monoclinic AlAuTe2 (space group Cc) by r2SCAN+rVV10 => gap slope with pressure -261 meV/GPa, calculated gap slope with log volume 3.99 eV, calculated least direct gap slope with log volume 3.99 eV, hydrostatic bulk modulus 15.3 GPa
triclinic Ti4O7 (space group P1) by r2SCAN+U => gap slope with pressure -10.6 meV/GPa, calculated gap slope with log volume 1.97 eV, log moment slope with log volume 0.52, hydrostatic bulk modulus 187 GPa
orthorhombic TaO5As (space group Pnma) by DFT (r2SCAN) => gap slope with pressure 24.4 meV/GPa, calculated gap slope with log volume -3.16 eV, calculated least direct gap slope with log volume -3.16 eV, hydrostatic bulk modulus 130 GPa
γ-SeO2 by r2SCAN+rVV10 => gap slope with pressure -0.4 meV/GPa, calculated gap slope with log volume 0.01 eV, calculated least direct gap slope with log volume 1.13 eV, hydrostatic bulk modulus 27.1 GPa
monoclinic SrHfAs2O8 (space group C2/m) by DFT (r2SCAN) => gap slope with pressure 29.7 meV/GPa, calculated gap slope with log volume -1.41 eV, calculated least direct gap slope with log volume -1.41 eV, hydrostatic bulk modulus 47.7 GPa
orthorhombic InLiF4 (space group Pbcn) by DFT (r2SCAN) => gap slope with pressure 47.9 meV/GPa, calculated gap slope with log volume -3.47 eV, calculated least direct gap slope with log volume -3.47 eV, hydrostatic bulk modulus 72.5 GPa
rosenhahnite (Ca3Si3O10H2) by DFT (r2SCAN) => gap slope with pressure 43.8 meV/GPa, calculated gap slope with log volume -3.50 eV, calculated least direct gap slope with log volume -2.99 eV, hydrostatic bulk modulus 79.8 GPa
cubic PdCs2F6 (space group Fm-3m) by DFT (r2SCAN) => gap slope with pressure -43.4 meV/GPa, calculated gap slope with log volume 0.76 eV, calculated least direct gap slope with log volume 0.33 eV, hydrostatic bulk modulus 17.6 GPa
monoclinic C7H16NPSi (space group P2_1/m) by r2SCAN+rVV10 => gap slope with pressure -74.8 meV/GPa, calculated gap slope with log volume 0.60 eV, calculated least direct gap slope with log volume 0.47 eV, hydrostatic bulk modulus 8.0 GPa
C12H8FeMoN2O4 (space group P21/m) by r2SCAN+rVV10 => gap slope with pressure 5.3 meV/GPa, calculated gap slope with log volume -0.12 eV, calculated least direct gap slope with log volume 0.02 eV, log moment slope with log volume 0.03, hydrostatic bulk modulus 21.7 GPa
cubic Sm3RbF10 (space group Fm-3m) by DFT (r2SCAN) (remark: 4f levels left out) => gap slope with pressure -11.7 meV/GPa, calculated gap slope with log volume 1.05 eV, calculated least direct gap slope with log volume 1.05 eV, hydrostatic bulk modulus 89.8 GPa
triclinic C14H24F4N4Ti (space group P-1) by r2SCAN+rVV10 => gap slope with pressure -121 meV/GPa, calculated gap slope with log volume 1.68 eV, calculated least direct gap slope with log volume 1.70 eV, hydrostatic bulk modulus 13.9 GPa